When hexagonal AlAuLa (P-62m, #189) is calculated with SevenNet-0 (machine-learned potential), the volume is 24 Å³ per atom.